[GW (G0W0@r2SCAN)] ordered Ga₀.₅Al₀.₅P₀.₅As₀.₅ (space group Pmm2, orthorhombic), 3 GPa: computed smallest direct gap = 2.189 eV
[optB86b-vdW] C₁₇H₂₂O₅S (space group P1, triclinic), 6 GPa: computed smallest direct gap = 2.954 eV
[r²SCAN] ordered Al₂Te₁.₅Se₁.₅ (space group Cm, monoclinic), cell parameters taken from Al₄Te₃S₃: computed smallest direct gap = 2.624 eV
[HSE06] BaBiCuSeTe₂ (space group Cmc2₁, orthorhombic): computed smallest direct gap = 1.439 eV
[HSE06+D3] C7H6As2 (space group P21), on the lattice of C7H6P2: computed smallest direct gap = 2.658 eV
[PBEsol] NbO₅Ta (space group P4/nmm, tetragonal): computed smallest direct gap = 2.635 eV
[HSE06] Cu₂HgSnTe₄ (space group I-42m, tetragonal), +3% biaxial strain in (100), no Poisson relaxation: computed smallest direct gap = 0.162 eV
[HSE06+D3(BJ)] C₁₆H₁₄IN₃O₂ (space group P1, triclinic): computed smallest direct gap = 4.014 eV
[HISS] AlGaP2Te4Se4 (space group P1), +0.5% uniaxial strain along [100]: computed smallest direct gap = 1.762 eV
[DD-RSH-CAM] C₁₀H₁₀Cl₂HgN₆O₂ (space group P-1, triclinic), 1 GPa: computed smallest direct gap = 5.536 eV
[HSE06] ordered Cu₂CdSn₀.₅Si₀.₅SSe₃ (space group Cm, monoclinic), [001] axis strained uniaxially by +1%: computed smallest direct gap = 1.216 eV, energy relative to the unstrained cell = 0.456 meV/atom, uniaxial stress, positive in tension = 0.748 GPa
[r2SCAN+D3(BJ)] C₂₈H₁₄Cl₂N₄ (space group P-1, triclinic), +2.25% biaxial strain in (001), no Poisson relaxation (remark: doubtful: the gap is so narrow that the bands may be crossed or inverted): computed smallest direct gap = 0.161 eV
[LC-ωPBE] CO₂ (space group P4₂/mnm, tetragonal), 1.5 GPa: computed smallest direct gap = 14.86 eV
[sX-LDA] antifluorite K2O (space group Fm-3m): computed smallest direct gap = 3.191 eV
[GW (G0W0@HSE06)] vacancy-ordered double perovskite Cl₆PtRb₂, biaxial ε∥ = +1%, (001) plane: computed smallest direct gap = 4.819 eV
[GLLB-SC] BeZn3Se4 (space group P-43m), +1.5% uniaxial strain along [001]: computed smallest direct gap = 2.983 eV
[evGW0@PBEsol] AlAuMg₂Te₄ (space group I-42m, tetragonal): computed smallest direct gap = 2.213 eV
[r²SCAN] Sb₂Te₃ (space group I4₁md, tetragonal) (remark: doubtful: it relaxed to a cell whose proportions differ from the given one's by over 8%): computed smallest direct gap = 0.976 eV
[HSE06+D3] Br₄C (space group I-42m, tetragonal): computed smallest direct gap = 4.278 eV
[r2SCANh] LaO₂TeY (space group I4mm, tetragonal), biaxial ε∥ = -0.8%, (001) plane: computed smallest direct gap = 3.292 eV
[HSE06+D3(BJ)] C₆Cl₂N₂S₄ (space group P2₁/c, monoclinic), 4 GPa: computed smallest direct gap = 1.205 eV
[HSE06] Al₄As₂NP (space group P3m1, trigonal), 2 GPa: computed smallest direct gap = 0.605 eV
[HSE06] CuOScSe (space group R-3m, rhombohedral), cell parameters taken from ScCuOS: computed smallest direct gap = 2.167 eV
[revPBE0] HfSSe (space group P63mc): computed smallest direct gap = 3.129 eV
[HSE06@PBE] MgPbSSe (space group P-6m2, hexagonal), biaxial ε∥ = +1.6%, (0001) plane: computed smallest direct gap = 1.311 eV
[PBEsol0] Ca2Al2O5 (space group Ima2): computed smallest direct gap = 5.940 eV
[r²SCAN] Au₂CuO₄P (space group P1, triclinic): computed smallest direct gap = 0.564 eV
[GW (G0W0@r2SCAN)] MgSbTe2I (space group C2/m): computed smallest direct gap = 2.091 eV
[HSE06] ordered ZrRhSb₀.₂₅As₀.₇₅ (space group P-43m, cubic), [001] axis strained uniaxially by -1.5%: computed smallest direct gap = 1.690 eV, hole mass (harmonic mean over directions) = 0.338 m_e, energy relative to the unstrained cell = 2.198 meV/atom, uniaxial stress, positive in tension = -2.412 GPa
[PBEsol+D3] Al₅AsGaN₅ (space group P1, triclinic), +2.4% biaxial strain in (001), no Poisson relaxation: computed smallest direct gap = 0.770 eV
[GW (G0W0@PBEsol)] Li6TaBiO8 (space group Fmm2), -2% uniaxial strain along [010]: computed smallest direct gap = 4.320 eV
[HSE06] AlRhRuTi (space group F-43m, cubic): computed smallest direct gap = 0.574 eV